Computed values

AsMgNa [P4/nmm, No. 129], temperature: 300
functional: Boltzmann equation in PBEsol
average phonon thermal conductivity at 300 K from Boltzmann transport with the PBEsol functional: 2.29 W m⁻¹ K⁻¹
phonon thermal conductivity κ_ph in the direction where it is lowest, from the Boltzmann equation with the PBEsol functional at 300 K: 1.45 W m⁻¹ K⁻¹
ratio of highest to lowest directional lattice thermal conductivity at 300 K from the Boltzmann transport equation with PBEsol: 1.88
mean relative phonon linewidth at 300 K (BTE, PBEsol): 5.2 %
fraction of lattice thermal conductivity due to wave-like tunneling at 300 K from the Boltzmann transport equation with PBEsol: 6 %